[scalar-relativistic Hartree-Fock] an isolated pair of neutral Co and W atoms, lowest electronic state found, spin-unrestricted (remark: unlike r2SCAN's): net number of unpaired spins (1.6 Å apart) = 1
[scalar-relativistic MP2] isolated neutral Si–Ru diatomic system, for the lowest-energy unrestricted determinant found (remark: unlike r2SCAN's): net number of unpaired spins (0.5 Å apart) = 0.00, net number of unpaired spins (1.5 Å apart) = 0.00, net number of unpaired spins (1.6 Å apart) = 0.00, net number of unpaired spins (1.8 Å apart) = 0.00
[scalar-relativistic r2SCAN] isolated neutral Li–In diatomic system, for the lowest-energy unrestricted determinant found: net number of unpaired spins (0.8 Å apart) = 2, net number of unpaired spins (0.9 Å apart) = 2, net number of unpaired spins (1 Å apart) = 2, net number of unpaired spins (1.1 Å apart) = 2, net number of unpaired spins (1.2 Å apart) = 2, net number of unpaired spins (1.3 Å apart) = 2
[scalar-relativistic r2SCAN] isolated neutral Li–Br diatomic system, for the lowest-energy unrestricted determinant found: net number of unpaired spins (0.45 Å apart) = 0.00, net number of unpaired spins (0.5 Å apart) = 0.00, net number of unpaired spins (0.6 Å apart) = 0.00, net number of unpaired spins (0.7 Å apart) = 0.00, net number of unpaired spins (0.8 Å apart) = 0.00, net number of unpaired spins (0.9 Å apart) = 0.00
[scalar-relativistic ωB97M-V] an isolated pair of neutral Zn and Y atoms, lowest electronic state found, spin-unrestricted (remark: unlike r2SCAN's): net number of unpaired spins (0.25 Å apart) = 1, net number of unpaired spins (0.6 Å apart) = 3, net number of unpaired spins (1.2 Å apart) = 1, net number of unpaired spins (1.3 Å apart) = 1, net number of unpaired spins (1.4 Å apart) = 1, net number of unpaired spins (2.4 Å apart) = 1
[scalar-relativistic r2SCAN] isolated neutral H–W diatomic system, for the lowest-energy unrestricted determinant found: net number of unpaired spins (0.3 Å apart) = 5, net number of unpaired spins (0.35 Å apart) = 5, net number of unpaired spins (0.4 Å apart) = 5, net number of unpaired spins (0.45 Å apart) = 5, net number of unpaired spins (0.5 Å apart) = 5, net number of unpaired spins (0.6 Å apart) = 5
[scalar-relativistic r2SCAN] isolated neutral Rb–In diatomic system, for the lowest-energy unrestricted determinant found: net number of unpaired spins (2.2 Å apart) = 2, net number of unpaired spins (2.4 Å apart) = 2, net number of unpaired spins (2.6 Å apart) = 2, net number of unpaired spins (2.8 Å apart) = 2, net number of unpaired spins (3 Å apart) = 2
[scalar-relativistic ωB97M-V] isolated neutral H–Ca diatomic system, for the lowest-energy unrestricted determinant found (remark: unlike r2SCAN's): net number of unpaired spins (0.125 Å apart) = 1
[scalar-relativistic r2SCAN] isolated neutral Be–Hg diatomic system, for the lowest-energy unrestricted determinant found: net number of unpaired spins (0.15 Å apart) = 2, net number of unpaired spins (0.2 Å apart) = 2, net number of unpaired spins (0.25 Å apart) = 2, net number of unpaired spins (0.3 Å apart) = 2, net number of unpaired spins (0.35 Å apart) = 2, net number of unpaired spins (0.4 Å apart) = 2
[scalar-relativistic LDA] isolated neutral Co–Ba diatomic system, for the lowest-energy unrestricted determinant found (remark: unlike r2SCAN's): net number of unpaired spins (0.3 Å apart) = 1
[scalar-relativistic PBE0] isolated neutral Cl–Cs diatomic system, for the lowest-energy unrestricted determinant found (remark: unlike r2SCAN's): net number of unpaired spins (1.3 Å apart) = 0.00
[scalar-relativistic r2SCAN] isolated neutral C–K diatomic system, for the lowest-energy unrestricted determinant found: net number of unpaired spins (0.8 Å apart) = 1, net number of unpaired spins (0.9 Å apart) = 1, net number of unpaired spins (1 Å apart) = 1, net number of unpaired spins (1.1 Å apart) = 1, net number of unpaired spins (1.2 Å apart) = 1, net number of unpaired spins (1.3 Å apart) = 1
[scalar-relativistic CCSD(T)] isolated neutral N–Pd diatomic system, for the lowest-energy unrestricted determinant found (remark: unlike r2SCAN's): net number of unpaired spins (1.1 Å apart) = 1, net number of unpaired spins (1.2 Å apart) = 1
[scalar-relativistic r2SCAN] isolated neutral Ca–Pd diatomic system, for the lowest-energy unrestricted determinant found: net number of unpaired spins (0.8 Å apart) = 0.00, net number of unpaired spins (0.9 Å apart) = 0.00, net number of unpaired spins (1 Å apart) = 0.00, net number of unpaired spins (1.1 Å apart) = 0.00, net number of unpaired spins (1.2 Å apart) = 0.00, net number of unpaired spins (1.3 Å apart) = 0.00
[scalar-relativistic r2SCAN] isolated neutral As–Hf diatomic system, for the lowest-energy unrestricted determinant found: net number of unpaired spins (0.35 Å apart) = 1, net number of unpaired spins (0.4 Å apart) = 1, net number of unpaired spins (0.45 Å apart) = 1, net number of unpaired spins (0.5 Å apart) = 1, net number of unpaired spins (0.6 Å apart) = 1, net number of unpaired spins (0.7 Å apart) = 1
[scalar-relativistic CCSD(T)] isolated neutral Ca–Ti diatomic system, for the lowest-energy unrestricted determinant found (remark: unlike r2SCAN's): net number of unpaired spins (0.35 Å apart) = 0.00, net number of unpaired spins (0.9 Å apart) = 2, net number of unpaired spins (1.6 Å apart) = 0.00, net number of unpaired spins (1.8 Å apart) = 0.00, net number of unpaired spins (2.4 Å apart) = 2